Computed values

formula & space group & system & functional & remark & work function Φ [eV] \\
\hline
As$_{2}$Cu$_{4}$Y(100) slab & P4$_{2}$/mnm, tetragonal & 7.3 Å film & rMS-RPBEl & - & 4.37 \\
RbO2F2 & C2/m & (100) surface, 10.0 Å film & WC & - & 5.86 \\
In$_{3}$La$_{2}$Rh$_{2}$(100) slab & C2/m, monoclinic & 14.1 Å film & r2SCAN+SOC & - & 3.29 \\
Fe$_{3}$Mn(110) slab & P4/mmm, tetragonal & 5.9 Å film & PBEsol & doubtful: the cells may be in different spin or electronic states, so their differences needn't come from the stated change & 4.96 \\
SnY2C & P63/mmc & (10-10) surface, 9.3 Å slab & r2SCAN & - & 2.91 \\
BaCaNi(010) slab & P2$_{1}$/m, monoclinic & 6.2 Å film & N12 & - & 2.15 \\
BaCuSe$_{2}$ & - & film with its surfaces parallel to the (001) planes, about 9 Å thick (on the ordered crystal's own axes), with Te for the outermost Se & rev-vdW-DF2 & - & 5.34 \\
MgScHf & P4/nmm & (100) surface, 6.3 Å film & r2SCAN & - & 3.41 \\
As$_{3}$Ba(010) slab & P2$_{1}$/c, monoclinic & 11.7 Å film & PBEsol & - & 3.91 \\
La$_{2}$MgP$_{2}$ & - & film with its surfaces parallel to the (100) planes, about 12 Å thick (on the ordered crystal's own axes), with Sc for the outermost La & PBEsol+SOC & - & 3.42 \\
Ge$_{6}$Mn$_{6}$Zr(10$\bar{1}$1) slab & P6/mmm, hexagonal & 11.5 Å film & r2SCAN & doubtful & 4.51 \\
Mo$_{4}$NbW$_{2}$(100) slab & I4mm, tetragonal & 4.7 Å film & r2SCAN & - & 3.89 \\
Ag$_{9}$Cu(110) slab & P4/mmm, tetragonal & 6.1 Å film & LDA & - & 4.83 \\
Hf$_{2}$Sn(001) slab & I4/mmm, tetragonal & 19.2 Å film & PBEsol & - & 3.96 \\
HfRuSc$_{4}$(110) slab & P4/mmm, tetragonal & 6.8 Å film & HSE06 & - & 3.43 \\
AgCa$_{2}$In(110) slab & Fm$\bar{3}$m, cubic & 10.5 Å film & HISS & - & 3.25 \\